Q: What does PBEsol give for F diffusion along the coincidence interface of Cu(111) with β-Si3N4(0001) (matched at 9:1 surface cells, rotated by 0°, Si3N4 strained by -0.3% and -0.3%) (remark: the same calculation in r2SCAN missed its lab check; an idealized interface)?
A: The energy of F in the substitutional position above its ground-state configuration there is 0.00 eV, the relative stability of the F_Cu–V_Cu pair (energy above the most stable F state there) is 0.03 eV and the interstitial fluorine energy relative to the most stable fluorine state there is 0.16 eV.

Q: What does r2SCAN give for F diffusion along the Σ13 symmetric tilt grain boundary of bcc W with boundary plane (431) and tilt axis [1̄11] (remark: this method missed its lab check)?
A: The energy of F in the substitutional position above its ground-state configuration there is 0.63 eV and the interstitial fluorine energy relative to the most stable fluorine state there is 0.00 eV.

Q: What does RPBE give for F interface diffusion at the Ru(0001) ∥ TiN(111) CSL interface (Ti termination) (matched at 16:13 surface cells, rotated by 13.9°, TiN strained by 0.3% and 0.3%) (remark: the same calculation in r2SCAN missed its lab check; an idealized interface)?
A: The energy of F in the substitutional position above its ground-state configuration there is 0.62 eV, the relative stability of the F_Ru–V_Ru pair (energy above the most stable F state there) is 1.05 eV and the interstitial fluorine energy relative to the most stable fluorine state there is 0.00 eV.